{"compound": "Mg2BaAs2O8", "space_group": "R-3, #148", "method": "optB86b-vdW", "calculated energy band gap [eV]": 3.89}
{"compound": "Hf3Cu2Zn", "space_group": "P4/mmm", "method": "PET-OMat-S (machine-learned potential)", "ΔEf [eV atom⁻¹]": -0.13}